DFT results

Task: estimate the GGA-PBEsol result for CdPd2Ce2 (space group P4/mbm).
Answer: formation energy from the elements -0.58 eV/atom

Task: estimate the PET-OMAD-S (machine-learned potential) result for BaAg5Ga2 (space group Immm).
Answer: Hill shear modulus 20.22 GPa, Young's modulus E in the Hill approximation 55.07 GPa, Poisson's ratio (Hill) 0.362, longitudinal acoustic velocity (polycrystalline average) 3.359 km/s, v_t (polycrystal) 1.564 km/s and θ_D from the mean sound velocity 191.6 K